Calculated properties

Crystal	Case	Functional	Remark	Binding energy (positive if bound) relative to interstitial F 8.6 Å into the In0.5Ga0.5As (Fermi level at the VBM of In0.5Ga0.5As) [eV]	Binding energy (positive if bound) relative to interstitial F 8.6 Å into the In0.5Ga0.5As (Fermi level at mid-gap of In0.5Ga0.5As) [eV]	Binding energy (positive if bound) relative to interstitial F 8.6 Å into the In0.5Ga0.5As (Fermi level at the CBM of In0.5Ga0.5As) [eV]
an As dangling bond (backed by one Al, one Ga and one In) with added F near the interface of Al2O3 on As-terminated In0.5Ga0.5As(001)	1.1 Å into the In0.5Ga0.5As from interface 1, the upper As-terminated (001) face of In0.5Ga0.5As against Al2O3	HSE06 hybrid DFT	one site in one model; the site was built around H, so may be tight; a lower structure may be missing; the passivant doesn't stay bonded at the defect; the defect moves or rebonds away from this site; not checked against measurements	2.06	2.19	2.19